Q: What does DFT-r2SCAN give for Cu₃O₄Y (Pm3̄n, no. 223)?
A: The lattice constant a is 5.591 Å.

Task: estimate the DFT-PBEsol result for AlW₅ (C2/m, no. 12).
Answer: bulk modulus 273 GPa

Task: estimate the GAM result for GeNi₂Pd₂Ru₄Si₇ (Cm, no. 8).
Answer: density of states within about 0.4 eV of the Fermi level 0.345 states/eV per atom

Q: What does r2SCAN+rVV10 give for Ta substituting for Nb (site 2 of 2) in Mo₂Nb₂S₃Se₅ (P3m1, no. 156) (sublattice concentration 1/6)?
A: The density of states within about 0.4 eV of the Fermi level is 0.404 states/eV per atom.

Task: estimate the HSE12s result for AgCoZr₄(110) (P4/mmm, no. 123) (4.5 Å slab).
Answer: calculated band gap 0.00 eV

Q: What does vdW-DF3-opt1 give for Sb substituting for Te (site 2 of 2) in RbScTe₂ (R3m, no. 160) (sublattice concentration 1/14) (remark: doubtful: it includes the strain energy of another functional's geometry)?
A: The substitution energy is 1.80 eV.

Task: estimate the DFT-PBEsol result for Pd substituting for Ir in CuIr₂Ta (I4/mmm, no. 139) (sublattice concentration 1/16).
Answer: density of states within about 0.4 eV of the Fermi level 0.546 states/eV per atom

Q: What does SOGGA give for vanadium substituting for Mo in MoP₃TaW (P6̄m2, no. 187) (sublattice concentration 1/6)?
A: The density of states within about 0.4 eV of the Fermi level is 0.428 states/eV per atom.